Compound, System, Theory, Remark, Result
α-cristobalite SiO2(101) slab with single (Q3) silanols at a coverage of 4.9 nm⁻², "surface O atom (bonded to Si, and to Ni of the adsorbate; accepting an H bond from O; level with the adsorbate-free surface's top heavy atom) beside the adsorbed product of the step O-H* + Ni(iPr-amd)2 → O-Ni(iPr-amd)* + HiPr-amd (iPr-amd = N,N'-diisopropylacetamidinato), surface concentration Γ = 0.61 nm⁻²", r2SCAN ΔSCF on r2SCAN+rVV10 geometries, "its lab check passed, but had no case like this; the product may have lower forms", "O 1s binding energy (referenced to the vacuum level of the adsorbate-free surface, calibrated to one measured line) 536.22 eV; oxygen 1s core-electron binding energy shift (ΔCEBE) from the same level in the substrate -1.75 eV; O 1s XPS shift due to initial-state effects, measured from the substrate's own peak -0.96 eV; final-state relaxation term in BE(O 1s) − BE(substrate O 1s) -0.79 eV"
am-HfO2 with a surface F concentration of 6.7 at./nm², "O atom (bonded to C, and to Hf of the surface) of intact adsorbed CO2, surface concentration Γ = 0.84 nm⁻²", HSE06 ΔSCF on r2SCAN+rVV10 geometries, "its lab check passed, but had no case like this; one small patch, and a learned potential made the glass; the surface is metastable, as it has a lower form; a bond of the surface opens", "O 1s binding energy (referenced to the vacuum level of the adsorbate-free surface, calibrated to one measured line) 541.36 eV; oxygen 1s core-electron binding energy shift (ΔCEBE) from the same level in the substrate 5.73 eV"